First-principles data

amorphous InGaZnO4 of low density (5.24 g/cm³), O atom (neighbours Ga at 1.86 Å (which has 3 O), Zn at 1.99 Å (4 O), In at 2.09 Å (5 O); 2.78 Å from the defect) at an O vacancy (charge 0; the missing O was bonded to 2 Ga and 1 Zn; nearest metals Ga at 1.3 Å, Ga at 1.5 Å, Zn at 3.1 Å, Ga at 3.9 Å and In at 3.9 Å), 1 eV broadening, energy scale calibrated to ZnO's measured peak by r2SCAN with half a core hole (remark: not checked against measurements; a learned potential made the glass) -> oxygen K-edge photoabsorption cross section at peak 1 of 4 1.01 Mb, peak absorption cross section at the oxygen K edge (2nd peak out of 4) 0.80 Mb, O K-edge XANES peak cross-section (peak 3 of 4) 0.81 Mb, photoabsorption cross-section σ at O K-edge peak 4 of 4 0.54 Mb